Computed values

When K6PdF12 (R-3) is calculated with DFT-r2SCAN, the calculated band gap is 0.00 eV.
When NpSrF6 (Fm-3m) is calculated with DFT-HSE06, the calculated band gap is 4.25 eV.
When RuY6O12 (R-3) is calculated with GW (G₀W₀@HSE06), the calculated band gap is 1.72 eV.
We ran r2SCAN+U+rVV10 on AuMnBr4 (P-1) and found that its calculated band gap is 0.40 eV.
When RbPrW2O8 (C2/c) is calculated with DFT-HSE06 (remark: 4f levels left out), the calculated band gap is 5.32 eV.
When Sn4ZnAu3Ca2 (P-4m2) is calculated with DFT-r2SCAN, the calculated band gap is 0.00 eV.
When AlGaRb2Te4 (Fddd) is calculated with r2SCAN+rVV10, the calculated band gap is 1.53 eV.
We ran DFT-HSE06 on C16H14INO (P2_1) and found that its calculated band gap is 4.15 eV.
We ran DFT-HSE06 on Na2Cs2B10O17 (C2/c) and found that its calculated band gap is 6.46 eV.
We ran DFT-HSE06 on Mn2Rb3Br7 (I4/mmm) and found that its calculated band gap is 4.45 eV.
When MoW3Te6Se2 (P-6m2) is calculated with DFT-HSE06, the calculated band gap is 0.63 eV.
When C10H9F3N2O (P2_1) is calculated with DFT-HSE06, the calculated band gap is 3.86 eV.